Calculated properties

Calculations on C30H22Co2N4O10 (space group P-1) with r2SCAN+rVV10 yield a C 2p orbital occupancy per atom of 2.5, a C 2p-band center vs. VBM (occupied states) of -5.74 eV, an O 2p orbital occupancy per atom of 4.8 and an O 2p-band center vs. VBM (occupied states) of -4.38 eV.
Calculations on V2FeRuAs2 (space group Pm) with r2SCAN meta-GGA yield an As 4s orbital occupancy per atom of 1.6, an As 4s-band center vs. VBM (occupied states) of -11.96 eV, an As 4p orbital occupancy per atom of 3.7 and an As 4p-band center vs. VBM (occupied states) of -4.29 eV.